| compound | symmetry | system | functional | remark | result |
|---|---|---|---|---|---|
| LaCoC2 | #38 | Ru(Co), 1 in 8 | r2SCAN | - | N(E) within ~0.4 eV of EF 0.420 states/eV per atom |
| ordered Ge0.75Si0.25 | #25 | P(Ge) (next to 4 Ge), 1 in 24 | PBEsol | - | substitution energy E_sub 0.37 eV |
| BaPd2P2 | #67 | Pt(Pd) (4-fold site), 1 in 12 | rMS-RPBEl | doubtful: the cells may differ in a second way, such as a distortion that only some of them made, so their differences needn't come from the stated change | N(E) within ~0.4 eV of EF 0.429 states/eV per atom |
| BaSrNCl | #160 | neutral Va(Sr), 28-atom cell, from the pure elements | HSE06 | - | E_f 4.04 eV |
| Zn5SSe2Te2 | #8 | - | Stillinger-Weber (force field) | - | V/N 24.5 Å³ per atom |
| BaNbRhO6 (11-20) | #149 | 5.3 Å film | LDA | - | total magnetic moment per atom 0.00 Bohr magnetons per atom |
| Mg2CdZn2Se5 (100) | #119 | 8.2 Å film | r2SCAN | - | IP 6.03 eV |
| CoAuIn3 | #156 | - | r²SCAN+rVV10 | - | E_f -0.06 eV per atom |
| CrRu2 (001) | #12 | 12.0 Å film | r2SCAN | doubtful: it includes the strain energy of another functional's geometry | γ_surf 2.56 J/m^2 |
| Ge8SiC | Imm2 | - | r²SCAN+D3(BJ)-ATM | - | N(E) within ~0.4 eV of EF 0.068 states/eV per atom |
| LaIrSiP | #129 | neutral Va(P), 32-atom cell, from the pure elements | PET-MAD-S 1.6 (machine-learned potential) | - | E_f 2.15 eV |
| Cu2GeTe3 | - | film with its surfaces parallel to the (010) planes, about 13 Å thick | vdW-DF-C09 | - | calculated band gap Eg 0.00 eV |